Calculated properties

Crystal	Space group	System	Functional	Lattice constant a [Å]	Lattice constant c [Å]	Mean distance from the doped site to its 6 nearest neighbours [Å]	Change in volume per atom [%]
1T-HfTe2	P-3m1	Pt substituting for Hf, 1 in 9	r²SCAN+rVV10	3.962	6.777	2.745	-0.377